{"compound": "wurtzite GaN", "space_group": "P63mc", "system": "Sn on Ga's site next to Zn on Ga's site, charge 0", "method": "r2SCAN meta-GGA", "remark": "such values missed their lab check, which had only other elements", "initial-state chemical shift of the Ga 2p binding energy with respect to the defect-free host, averaged over 2 atoms located 3.5 Å from the center of the defect [eV]": -0.17, "Ga 2p EB(defective) − EB(pristine) in the initial-state picture for an atom 4.0 Å from the defect centre [eV]": -0.18, "initial-state chemical shift of the Ga 2p binding energy with respect to the defect-free host, averaged over 2 atoms located 4.2 Å from the center of the defect [eV]": -0.18, "Ga 2p EB(defective) − EB(pristine) in the initial-state picture for an atom 4.5 Å from the defect centre [eV]": -0.21, "Ga 2p EB(defective) − EB(pristine) in the initial-state picture for an atom 4.6 Å from the defect centre [eV]": -0.20}